Formula & Space group & Functional & low-frequency dielectric constant \\
\hline
scheelite-type yttrium arsenate & #88 & DFT-PBEsol & 13.3 \\
ZnMgSrF6 & #149 & DFT-PBEsol & 6.9 \\